formula, case, functional, remark, result
Ir-for-W substitution in a freestanding 2H-phase WS2 monolayer, -, HSE06, "such sites, shapes and spins missed their lab check", "net spin moment (charge +2) 1 μB; distance from the Ir atom to its nearest neighbour, S (charge +2) 2.34 Å; Bader charge of the Ir atom (charge +2) 0.32 e; net spin moment (charge +1) 0.0 μB; distance from the Ir atom to its nearest neighbour, S (charge +1) 2.32 Å; Bader charge of the Ir atom (charge +1) 0.32 e"
surface reaction Al(acac)I(ads) → AlI(ads) + acac(ads) on the Al/Co termination of CoAl(110), acac: acetylacetonate, harmonic transition-state theory on r2SCAN+rVV10//rev-vdW-DF2, the same calculation in rev-vdW-DF2 missed its lab check on barriers; a pose with a barely broken bond is lower; the saddle has no imaginary mode on a rigid slab; DFT didn't follow the whole path; the slab's lower magnetic state isn't used, log10 of the forward rate constant in s⁻¹ (200 °C) 1.4; log10 of the forward rate constant in s⁻¹ (300 °C) 3.1; log10 of the forward rate constant in s⁻¹ (400 °C) 4.2
α-cristobalite SiO2(101) with 4.9 single silanols per nm², "B atom (in BClH2N; bonded to N and Cl, and to O of the surface) of the adsorbed product of the step O-BCl2* + NH3 → O-BCl(NH2)* + HCl (earlier: BCl3 binds at O-H and loses Cl as HCl), coverage 0.61 per nm²", r2SCAN ΔSCF on r2SCAN+rVV10 geometries, not checked against measurements; the product may have lower forms, core-level B 1s binding-energy shift (relative to B bonded to 3 Cl in gaseous BCl3) -1.50 eV; initial-state part of the B 1s shift (relative to B bonded to 3 Cl in gaseous BCl3) -1.28 eV; final-state (screening) part of the B 1s shift (relative to B bonded to 3 Cl in gaseous BCl3) -0.22 eV
fragmentation of adsorbed Ti(C2H5)Br3 into TiBr3 and C2H5 adspecies on Al-terminated Al3Ti(110), -, optB88-vdW//rev-vdW-DF2, the same calculation in rev-vdW-DF2 missed its lab check, activation barrier from the adsorbed reactant 0.55 eV